Simulation summary

When gaseous Hf(SiH3)(NMe2)3⁺ (doublet, cation of: tris(dimethylamido)(silyl)hafnium) is calculated with ωB97X-D3(BJ), the Hf-Si distance is 2.782 Å, the shortest Hf-N distance (center to ligand) is 1.990 Å, the longest Hf-N distance (center to ligand) is 2.072 Å, the smallest N-Hf-N angle is 116 degrees, the largest N-Hf-N angle is 121 degrees and the smallest N-Hf-Si angle is 60 degrees.
We ran ωB97X-D3(BJ) on the gas-phase formation of Hf(SiCl3)Cl3 and HCl from HfCl4 and SiHCl3 by silylation (remark: an atom bridges the metal and another atom in the product) and found that its Hf-Si distance (new bond in the first product) is 2.65 Å, its Hf-Si Mayer bond order (new bond in the first product) is 0.76 and its Hirshfeld charge on the Hf in the first product is 0.53 e.